Calculated properties

* orthorhombic MgSiN2(010)/orthorhombic ZnSiN2(010) stack: r²SCAN+rVV10 work of separation 4.84 J/m², shortest distance across 1.75 Å, interface dipole -0.963 eV
* interface of GaAs with Ge on a (110) Ge substrate: HSE06+SOC (remark: this method failed a lab check: barrier for electrons) electron barrier from the first layer into the second -0.00792 eV; vs lab value: the interface of Ge with GaAs: conduction band offset = 0.27 eV (in size)
* 4H-SiC covered by a-BaTiO3: r²SCAN with hybrid band edges (remark: a learned potential made the glass) hole barrier 2.36 eV
* CsCl-type HoHg(111)/hexagonal BN(0001) interface: r²SCAN+rVV10 with HSE06 band edges (remark: this method failed a lab check: a barrier's change between two metals on one substrate; 4f levels left out) electron barrier 0.699 eV, hole barrier 4.82 eV